CaAuSn2 [Cmcm] | DFT-r2SCAN | unscreened plasma energy of the conduction electrons 4.66 eV | minimum unscreened plasma energy over polarizations 3.89 eV | lowest-energy plasmon 12.07 eV | solar absorptance of an opaque sample 40 % | T_lum (film thickness 10 nm) 22 % | spectral extent of optical hyperbolicity 0.00 eV
tetragonal Ti2CrIn [P4/mmm] | DFT-r2SCAN | unscreened plasma energy of the conduction electrons 2.96 eV | minimum unscreened plasma energy over polarizations 1.40 eV | lowest-energy plasmon 14.44 eV | solar absorptance of an opaque sample 46 % | T_lum (film thickness 10 nm) 16 % | spectral extent of optical hyperbolicity 0.00 eV
Sc5Ir4Pd [P4/mmm] | DFT-r2SCAN | unscreened plasma energy of the conduction electrons 4.23 eV | minimum unscreened plasma energy over polarizations 3.02 eV | lowest-energy plasmon 11.52 eV | plasmonic FOM (−Re ε/Im ε) at 633 nm 0.69 | solar absorptance of an opaque sample 38 % | T_lum (film thickness 10 nm) 41 %
monoclinic AgGa4Bi [C2/m] | DFT-r2SCAN | unscreened plasma energy of the conduction electrons 4.79 eV | minimum unscreened plasma energy over polarizations 4.00 eV | lowest-energy plasmon 13.28 eV | plasmonic FOM (−Re ε/Im ε) at 633 nm 0.53 | solar absorptance of an opaque sample 27 % | T_lum (film thickness 10 nm) 11 %
rhombohedral SrCu4As2 [R-3m] | DFT-r2SCAN | unscreened plasma energy of the conduction electrons 2.89 eV | minimum unscreened plasma energy over polarizations 2.64 eV | lowest-energy plasmon 14.39 eV | solar absorptance of an opaque sample 56 % | T_lum (film thickness 10 nm) 25 % | spectral extent of optical hyperbolicity 0.00 eV
hexagonal Zr5Ir3 [P63/mcm] | DFT-r2SCAN | unscreened plasma energy of the conduction electrons 2.80 eV | minimum unscreened plasma energy over polarizations 2.03 eV | plasmonic FOM (−Re ε/Im ε) at 633 nm 0.04 | solar absorptance of an opaque sample 40 % | T_lum (film thickness 10 nm) 19 % | average interband ε₂ between 800 and 2500 nm 44
tetragonal TaAuZn2 [P4mm] | DFT-r2SCAN | unscreened plasma energy of the conduction electrons 5.61 eV | minimum unscreened plasma energy over polarizations 4.54 eV | lowest-energy plasmon 14.57 eV | solar absorptance of an opaque sample 41 % | T_lum (film thickness 10 nm) 21 % | spectral extent of optical hyperbolicity 0.04 eV
tetragonal Ba2PtAu3In4 [P-4m2] | DFT-r2SCAN | unscreened plasma energy of the conduction electrons 4.44 eV | minimum unscreened plasma energy over polarizations 3.53 eV | lowest-energy plasmon 9.96 eV | plasmonic FOM (−Re ε/Im ε) at 633 nm 0.86 | solar absorptance of an opaque sample 34 % | T_lum (film thickness 10 nm) 34 %
orthorhombic HfTiW [Imma] | DFT-r2SCAN | unscreened plasma energy of the conduction electrons 3.42 eV | minimum unscreened plasma energy over polarizations 3.05 eV | lowest-energy plasmon 20.00 eV | solar absorptance of an opaque sample 39 % | T_lum (film thickness 10 nm) 16 % | spectral extent of optical hyperbolicity 0.00 eV
tetragonal VPt7 [I4/mmm] | DFT-r2SCAN | unscreened plasma energy of the conduction electrons 4.60 eV | minimum unscreened plasma energy over polarizations 3.42 eV | plasmonic FOM (−Re ε/Im ε) at 633 nm 0.72 | solar absorptance of an opaque sample 26 % | T_lum (film thickness 10 nm) 15 % | spectral extent of optical hyperbolicity 0.00 eV
Zr2SiAsTe2 [P-4m2] | r2SCAN+rVV10 | unscreened plasma energy of the conduction electrons 3.84 eV | minimum unscreened plasma energy over polarizations 1.18 eV | lowest-energy plasmon 17.79 eV | solar absorptance of an opaque sample 57 % | T_lum (film thickness 10 nm) 30 % | spectral extent of optical hyperbolicity 0.65 eV
orthorhombic Mg3Pd2Sn [Cmmm] | DFT-r2SCAN | unscreened plasma energy of the conduction electrons 5.15 eV | minimum unscreened plasma energy over polarizations 3.69 eV | lowest-energy plasmon 12.79 eV | plasmonic FOM (−Re ε/Im ε) at 633 nm 0.17 | solar absorptance of an opaque sample 36 % | T_lum (film thickness 10 nm) 21 %
cubic CaNi7O12 [Im-3] | r2SCAN+U | unscreened plasma energy of the conduction electrons 2.79 eV | solar absorptance of an opaque sample 61 % | T_lum (film thickness 10 nm) 55 % | average interband ε₂ between 800 and 2500 nm 13
rhombohedral ordered BiAs0.5P0.5 [R3m] | r2SCAN+rVV10 | unscreened plasma energy of the conduction electrons 1.56 eV | minimum unscreened plasma energy over polarizations 1.44 eV | lowest-energy plasmon 16.06 eV | interband absorption edge 0.77 eV | solar absorptance of an opaque sample 49 % | T_lum (film thickness 10 nm) 15 %
trigonal La2Ni4InGa [P-3m1] | DFT-r2SCAN | unscreened plasma energy of the conduction electrons 4.40 eV | minimum unscreened plasma energy over polarizations 3.32 eV | lowest-energy plasmon 12.42 eV | plasmonic FOM (−Re ε/Im ε) at 633 nm 0.19 | solar absorptance of an opaque sample 41 % | T_lum (film thickness 10 nm) 29 %
D019 Fe3Ga | DFT-r2SCAN | unscreened plasma energy of the conduction electrons 4.74 eV | minimum unscreened plasma energy over polarizations 3.99 eV | lowest-energy plasmon 17.00 eV | plasmonic FOM (−Re ε/Im ε) at 633 nm 0.14 | solar absorptance of an opaque sample 39 % | T_lum (film thickness 10 nm) 20 %